[r2SCAN] Cl_i in amorphous InGaZnO4 with a low mass density of 4.75 g/cm³, site-averaged (remark: a learned potential made the glass; not checked against measurements; a lower hop is often missed; one hop doesn't show how mobile it is): lowest single-hop barrier (charge -1, Cl moves to another place) = 0.77 eV
[HSE06 on r2SCAN geometries] amorphous InZnO_x (In/Zn = 1/1), O atom (bonded to 4 In; 3.92 Å from the defect) at an O vacancy holding one H (charge +1; as H on metal; the missing O was bonded to 1 In and 3 Zn; nearest metals Zn at 2.0 Å, In at 2.2 Å, Zn at 2.3 Å, In at 3.0 Å and Zn at 3.1 Å) (remark: such values missed their lab check; a learned potential made the glass; includes a lasting rearrangement of the glass): quadrupole coupling C_Q of ¹⁷O = -2.04 MHz
[r2SCAN+rVV10] α-cristobalite SiO2(101) with 4.9 single silanols per nm², band of the symmetric Si-C stretch of CH3 bonded to Si (mixed with the symmetric Si-O stretch of O bonded to two Si; one mode per cell) at the reacting site before the step O-SiMe3* + AlMe2(OiPr) → O-AlMe(OiPr)* + SiMe4 (earlier: SiMe3(NMe2) binds at O-H and loses NMe2 as HNMe2), 1.6 nm² cell (remark: less sure, as it couples to atoms that were held): share of the named motion in the band = 72 %
[HSE06 on r2SCAN+rVV10 geometries] bilayer of GaSe-type Ga2SSe (Se-Ga-Ga-S from the bottom) on GaSe in AbbA CaaC stacking, stacking sequence read from the bottom up, capital letters denote anions, lattice-matched by strain (remark: not checked against measurements): calculated band gap = 2.57 eV
[RPBE-D3//r2SCAN+rVV10] NO adsorbed on Ge(100)-(2×1), with one H on each dimer atom, coverage 0.78 per nm², intact (remark: not checked against measurements; at best metastable, as a reacted form is lower in r2SCAN+rVV10): adsorption energy (negative if bound) = -0.18 eV
[rev-vdW-DF2] p(2×2)-O on Ru(0001) at a quarter monolayer in hcp hollows, band of the rock of CH3 bonded to N (mixed with the antisymmetric N-C stretch of CH3 bonded to N; the 2nd highest in wavenumber of 3 such; 2 modes per cell) at the reacting site after the step SiMe3(NMe2) → SiMe3* + NMe2*, lateral cell size 1.0 nm² (remark: not checked against measurements; the product may have lower forms): infrared intensity (per cell, field normal to the surface) = 0.6 km/mol
[LAK on r2SCAN geometries] amorphous In-Ga-Zn-O (In:Ga:Zn = 2:1:2), In atom (bonded to 5 O; to 4 O without the defect; 2.72 Å from the defect) at interstitial H (charge +1; as a hydroxyl; nearest metals Zn at 2.5 Å, Ga at 2.5 Å, Zn at 2.5 Å, In at 2.7 Å and In at 2.7 Å) (remark: such values missed their lab check, which had only other elements; a learned potential made the glass; includes a lasting rearrangement of the glass): quadrupole coupling C_Q of ¹¹⁵In = 230 MHz
[harmonic transition-state theory on RPBE//rev-vdW-DF2] reaction SiHCl3* → SiCl3* + H* on Si-terminated CoSi2(111) precovered with 3.6 CO per nm², simulation cell of 1.12 nm² in the surface plane (remark: may be too fast, as any rise to the separated fragments isn't counted; the reactant is unbound in this method, so this means little): log10 of the forward rate constant in s⁻¹ (200 °C) = 3.1, log10 of the forward rate constant in s⁻¹ (300 °C) = 4.7, log10 of the forward rate constant in s⁻¹ (400 °C) = 5.9
[r2SCAN] Be-substituted m-phase HfO2 (P21/c) with a Be cation fraction of 3.12% and a compensating O-vacancy fraction of 1.56%, epitaxially strained to the (001) plane of the polar phase at +2% biaxial strain, in its own lowest-energy orientation, single Hf31BeO63 SQS (remark: not checked against measurements): energy relative to the polar Pca21 film = -95.5 meV per formula unit
[r2SCAN+rVV10] one S atom on free-standing monolayer h-BN with a single B vacancy whose 3 rim atoms are replaced by O (remark: r2SCAN+rVV10 missed the one such barrier measured; bonds of the sheet break open; the atom probably desorbs more easily than it passes): barrier to pass through the sheet from where it lands = 2.54 eV
[PW6B95-D3(BJ)//ωB97X-D3(BJ)] the gas-phase protolysis Ta(OH)I4 + H2O → Ta(OH)2I3 + HI (remark: the same calculation in ωB97M-V missed its lab check on activation energies): activation enthalpy at 298 K (from separated reactants, singlet path) = 6.0 kJ/mol
[HSE06] sapphire (alumina), Mg–Cu defect pair (Mg_Al–Cu_i), charge -1, spin 1/2, about C3 symmetry, nucleus: O with 4 Al at 1.92 to 2.05 Å and 1 Cu at 2.18 Å, 3.9 Å from the atom with the most spin, mean of 3 alike (remark: this charge is never the stable one): net p spin on the atom (in its PAW sphere) = 0.001 electrons